Simulation summary

1. coherent, periodic (001) multilayer of perovskite-phase SrTiO3 and BaZrO3, 1 and 1 cation planes in turn, stress-free, space group Pc, pseudocubic axes a ≤ b: r2SCAN+rVV10 (remark: not checked against measurements; omits the quantum motion that keeps real SrTiO3 non-polar) site-averaged Ti polar displacement δa 0.141 Å, average polar displacement of Ti along b 0.141 Å, mean Ti polar displacement ⟨uc⟩ 0.057 Å
2. amorphous oxide of Ga and Zn in the atomic ratio 2:1, O atom (neighbours Ga at 1.77 Å (which has 3 O), Zn at 1.96 Å (5 O), Zn at 1.99 Å (4 O); 2.62 Å from the defect) at an O vacancy holding two H (charge +1; as two H on metals; the missing O was bonded to 2 Ga and 1 Zn; nearest metals Zn at 1.8 Å, Ga at 1.9 Å, Ga at 2.2 Å, Ga at 3.0 Å and Ga at 3.3 Å): LAK on r2SCAN geometries (remark: a learned potential made the glass; the structure isn't a minimum in HSE06; this form is never the stable one in HSE06) ¹⁷O isotropic hfcc -19.4 MHz, smallest-magnitude ¹⁷O A-tensor principal component -2.4 MHz, intermediate-magnitude principal value of the ¹⁷O hyperfine tensor -2.7 MHz, ¹⁷O hyperfine principal value (largest in magnitude) -53.2 MHz
3. clean (100) surface of TiN, N atom (bonded to 2 C and Ta; N-C 1.44 Å, N-Ta 2.06 Å) of intact adsorbed Ta(NMe2)5, coverage 0.86 per nm²: r2SCAN on r2SCAN+rVV10 geometries (remark: the hole is probably overscreened in this small cell; a charge-transfer final state, so the main line may lie higher) Q_Bader of N (final state, incl. core-hole charge) -1.18 e, number of electrons gained by the adsorbate on core-hole formation from Bader analysis, which overestimates the charge transfer 0.83
4. Si(100)-(2×1), with one Br on each dimer atom, one impact of a neutral 25 eV Ar atom, incident along the normal, aimed at a point 0.1 Å from the highest Si atom, on a line that passes 0.77 Å from Br 2.1 Å above the top and 0.10 Å from Si at the top, slab at 0 K, depths below the host's highest atom, negative above it: r2SCAN molecular dynamics (remark: one trajectory, not a mean) kinetic energy carried by the projectile 39.3 fs into the trajectory 8.07 eV, kinetic energy carried by the projectile 50.3 fs into the trajectory 4.91 eV, kinetic energy carried by the projectile 67 fs into the trajectory 4.07 eV, kinetic energy carried by the projectile 81.9 fs into the trajectory 4.69 eV, kinetic energy carried by the projectile 95.2 fs into the trajectory 4.72 eV, kinetic energy carried by the projectile 108.8 fs into the trajectory 4.71 eV